First-principles data

compound; system; functional; remark; result
clean (0001) surface of ruthenium; "reaction [C2H2N3]H* + Ru(EtCp)2 → [C2H2N3]Ru(EtCp)* + EtCpH (Ru(EtCp)2 = bis(ethylcyclopentadienyl)ruthenium) at a full inhibitor layer of 1,2,4-triazole (bound by triazole → C2H3N3*; 3.8 per nm²), 1.57 nm² slab cell, gas phase at 10 Pa"; transition-state theory on r2SCAN+rVV10; "not checked against measurements; with estimated vibrations"; "log10(A / s⁻¹) for the reaction from the adsorbed state at 250 °C 12.8; log10 of the rate constant from the adsorbed state in s⁻¹ at 250 °C -10.2"
clean (110) surface of tungsten; "reaction [C4H7O]* + MoO2Cl2 → Cl* + [C4H7O]MoO2Cl* at a full inhibitor layer of butanal (bound by butanal → C4H7O* + ½ H2; 4.0 per nm²), 1.48 nm² slab cell, gas phase at 10 Pa"; transition-state theory on r2SCAN+rVV10; "not checked against measurements; a higher saddle may lie on the way; with estimated vibrations"; "log10(A / s⁻¹) for the reaction from the adsorbed state at 400 °C 13.2; log10 of the rate constant from the adsorbed state in s⁻¹ at 400 °C 5.4"
amorphous SiO2 with 4.1 OH per nm²; "reaction Ru(tmm)(CO)3 → Ru(tmm)(CO)2* + CO (Ru(tmm)(CO)3 = tricarbonyl(trimethylenemethane)ruthenium) at a full inhibitor layer of HCOOH (bound by HCOOH + OH* → CHO2* + H2O; 4.1 per nm²), less one molecule per cell,, 1.45 nm² cell, gas at 10 Pa"; transition-state theory on r2SCAN+rVV10; "not checked against measurements; one patch of a glass that a learned potential made; the slab has a lower form; with estimated vibrations"; "log10(A / s⁻¹) for the reaction from the adsorbed state at 250 °C 11.9; log10 of the rate constant from the adsorbed state in s⁻¹ at 250 °C -6.0"
amorphous Si3N4 with surface densities of 4.3 NH2 and 4.3 NH per nm²; "reaction N-H* + WCl5 → N-WCl4* + HCl at a full inhibitor layer of acetylacetone (enol) (bound by Hacac + NH2* → C5H7O2* + NH3; 3.4 per nm²), 1.16 nm² slab cell, gas phase at 10 Pa"; transition-state theory on r2SCAN+rVV10; "not checked against measurements; a structure isn't fully relaxed; from a constrained structure, not a true saddle; its edge-sharing tetrahedra may be unusually reactive; one patch of a glass that a learned potential made; other bonds change too; the slab has a lower form; with estimated vibrations"; "log10(A / s⁻¹) for the reaction from the adsorbed state at 400 °C 13.2; log10 of the rate constant from the adsorbed state in s⁻¹ at 400 °C -21.1"
clean (111) surface of copper; "reaction [C12H28NSi]* + HfCl4 → Cl* + [C12H28NSi]HfCl3* at a full inhibitor layer of (dimethylamino)dimethyl(octyl)silane (bound by SiMe2(nOct)(NMe2) → SiC12H28N* + ½ H2; 1.3 per nm²), 1.48 nm² slab cell, gas phase at 10 Pa"; transition-state theory on r2SCAN+rVV10; "not checked against measurements; with estimated vibrations"; "log10(A / s⁻¹) for the reaction from the adsorbed state at 250 °C 13.6; log10 of the rate constant from the adsorbed state in s⁻¹ at 250 °C 2.4"
clean (110) surface of molybdenum; "reaction Mo(NtBu)2(NMe2)2 → Mo(NtBu)(NMe2)2* + NtBu* (Mo(NtBu)2(NMe2)2 = bis(tert-butylimido)bis(dimethylamido)molybdenum) at a full inhibitor layer of bis(dimethylamino)dimethylsilane (bound by SiMe2(NMe2)2 → SiC6H17N2* + ½ H2; 2.0 per nm²), 1.54 nm² slab cell, gas phase at 10 Pa"; transition-state theory on r2SCAN+rVV10; "not checked against measurements; from a constrained structure, not a true saddle; its electronic state is in doubt; with estimated vibrations"; "log10(A / s⁻¹) for the reaction from the adsorbed state at 250 °C 9.5; log10 of the rate constant from the adsorbed state in s⁻¹ at 250 °C -48.9"
bare C54-phase TiSi2(001); "reaction Hf(NMe2)4 → Hf(NMe2)3* + NMe2* (Hf(NMe2)4 = tetrakis(dimethylamido)hafnium) at a full inhibitor layer of bis(dimethylamino)dimethylsilane (bound by SiMe2(NMe2)2 → SiC4H12N* + C2H6N*; 1.3 per nm²), 1.57 nm² slab cell, gas phase at 10 Pa"; transition-state theory on r2SCAN+rVV10; "not checked against measurements; the inhibitors move aside, over an unknown barrier; the slab has a lower form; with estimated vibrations"; "log10(A / s⁻¹) for the reaction from the adsorbed state at 250 °C 8.1; log10 of the rate constant from the adsorbed state in s⁻¹ at 250 °C -22.0"
amorphous Al2O3 with 7.2 OH per nm²; "reaction O-H* + Mo(NtBu)2(NMe2)2 → O-Mo(NtBu)2(NMe2)* + HNMe2 (Mo(NtBu)2(NMe2)2 = bis(tert-butylimido)bis(dimethylamido)molybdenum) at a full inhibitor layer of aniline (bound by aniline + OH* → C6H6N* + H2O; 4.5 per nm²), less one molecule per cell,, 1.11 nm² cell, gas at 10 Pa"; transition-state theory on r2SCAN+rVV10; "not checked against measurements; crowded by its periodic images; from a constrained structure, not a true saddle; one patch of a glass that a learned potential made; the slab has a lower form; with estimated vibrations"; "log10(A / s⁻¹) for the reaction from the adsorbed state at 250 °C 10.2; log10 of the rate constant from the adsorbed state in s⁻¹ at 250 °C -49.8"
clean TiN (100) facet; "reaction MoOCl4 → MoOCl3* + Cl* at a full inhibitor layer of aniline (bound by aniline → C6H6N* + ½ H2; 4.5 per nm²), 1.78 nm² slab cell, gas phase at 10 Pa"; transition-state theory on r2SCAN+rVV10; "not checked against measurements; an unconfirmed saddle; its electronic state is in doubt; the adsorbed precursor is ionized, so this holds only at about one per cell; the top may be a constrained point on the way into the layer; with estimated vibrations"; "log10(A / s⁻¹) for the reaction from the adsorbed state at 400 °C 10.9; log10 of the rate constant from the adsorbed state in s⁻¹ at 400 °C 4.3"
amorphous MoO3 with an OH density of 4.1 nm⁻², as a model of native Mo oxide; reaction O-H* + Ru(C6H6)(chd) → O-Ru(chd)(C6H6·H)* (Ru(C6H6)(chd) = (benzene)(1,3-cyclohexadiene)ruthenium), 1.46 nm² slab cell, gas phase at 10 Pa; transition-state theory on r2SCAN+rVV10; "this method missed its lab check on sticking probabilities; a lower path may exist; from a constrained structure, not a true saddle; its electronic state is in doubt; one patch of a glass that a learned potential made; with estimated vibrations"; "log10(A / s⁻¹) for the reaction from the adsorbed state at 250 °C 12.5; log10 of the rate constant from the adsorbed state in s⁻¹ at 250 °C -8.8"
amorphous HfO2 surface with an OH density of 6.7 nm⁻²; "reaction O-H* + HfCp2Me2 → O-Hf(C5H5)Me2* + CpH (HfCp2Me2 = bis(cyclopentadienyl)dimethylhafnium) at a full inhibitor layer of (dimethylamino)trimethylsilane (bound by SiMe3(NMe2) + H* → SiC3H9* + C2H7N; 2.5 per nm²), less one molecule per cell,, 1.19 nm² slab cell, gas phase at 10 Pa"; transition-state theory on r2SCAN+rVV10; "not checked against measurements; from a constrained structure, not a true saddle; one patch of a glass that a learned potential made; with estimated vibrations"; "log10(A / s⁻¹) for the reaction from the adsorbed state at 250 °C 11.3; log10 of the rate constant from the adsorbed state in s⁻¹ at 250 °C -11.3"
amorphous TiO2 surface with an OH density of 4.1 nm⁻²; "reaction O-H* + Ru(EtCp)2 → O-Ru(EtCp)* + EtCpH (Ru(EtCp)2 = bis(ethylcyclopentadienyl)ruthenium) at a full inhibitor layer of aniline (bound by aniline + OH* → C6H6N* + H2O; 2.7 per nm²), 1.46 nm² slab cell, gas phase at 10 Pa"; transition-state theory on r2SCAN+rVV10; "not checked against measurements; one patch of a glass that a learned potential made; with estimated vibrations"; "log10(A / s⁻¹) for the reaction from the adsorbed state at 250 °C 12.7; log10 of the rate constant from the adsorbed state in s⁻¹ at 250 °C -12.0"